Q: What does r2SCAN give for the (112̄0) facet of delafossite CuO₂Rh (7.7 Å thick film)?
A: The average nearest-neighbor distance is 1.872 angstrom, the slab thickness between the outermost nuclei is 6.041 angstrom and the closest atom–atom distance is 1.808 angstrom.

Task: estimate the PBE result for a (010)-cut slab of titanium monosilicide (thickness ≈ 8 Å, Hf substituted for the outermost Ti).
Answer: work function 3.55 eV